Computed values

compound; space group; method; remark; result
Hf3VO8; Pm; GGA-PBEsol; doubtful; formation energy per atom -3.2 eV/atom
SrMgPd2Si2; P-3m1; GGA-PBEsol; -; calculated band gap 0.0 eV